{"compound": "cesium iodide", "system": "(001) slab, about 12 Å thick, with Rb for the outermost Cs", "method": "HSE06@PBE", "electron affinity χ [eV]": 1.7}
{"compound": "ordered In₀.₅Ga₀.₂₅Al₀.₂₅P", "space_group": "R3m", "system": "P_{Ga}⁰, 32-atom cell", "method": "PBE", "remark": "doubtful", "total spin moment m_s of the cell [μB]": 0.207, "largest local spin magnetic moment μ_spin [μB]": 0.022}
{"compound": "(010) ZnSnAsP surface", "space_group": "Cc", "system": "12.2 Å film", "method": "r2SCAN", "surface energy per unit area [J/m2]": 0.7}
{"compound": "Ti3CN2", "space_group": "P-3m1", "system": "(10-10) surface, 10.4 Å film", "method": "revPBE", "work function Φ [eV]": 3.4}